| crystal | symmetry | functional | remark | result |
|---|---|---|---|---|
| Y2ScInO | P4/mmm, #123 | HSE06 | doubtful: it includes the strain energy of another functional's geometry | enthalpy of formation -1.5 eV atom⁻¹ |
| Ca2VO3 | C2/m | r2SCAN | - | arithmetic mean of the Voigt and Reuss shear moduli 93.57 GPa; VRH Young's modulus 229.2 GPa; largest atomic spin magnetic moment 2.315 Bohr magnetons; Poisson's ratio (Voigt–Reuss–Hill average) 0.225; longitudinal wave velocity of the polycrystalline aggregate 8.053 km s⁻¹; polycrystalline shear wave velocity 4.798 km s⁻¹ |